* H_i in a-InGaSnZnO (In:Ga:Sn:Zn = 2:1:1:2), 145-atom model no. 1: r2SCAN + transition-state theory (remark: a learned potential made the glass; not checked against measurements) H/D diffusivity ratio, D_H/D_D, at 100 °C 2.5, H/D diffusivity ratio, D_H/D_D, at 200 °C 2.2, H/D diffusivity ratio, D_H/D_D, at 300 °C 2.0, H/D diffusivity ratio, D_H/D_D, at 400 °C 1.8
* hydrogen interstitial (H_i) in a-In-Al-Zn-O with In:Al:Zn = 3:1:2, 154-atom model no. 4: r2SCAN + transition-state theory (remark: a learned potential made the glass; not checked against measurements) H/D diffusivity ratio, D_H/D_D, at 100 °C 1.2, H/D diffusivity ratio, D_H/D_D, at 200 °C 1.2, H/D diffusivity ratio, D_H/D_D, at 300 °C 1.2, H/D diffusivity ratio, D_H/D_D, at 400 °C 1.2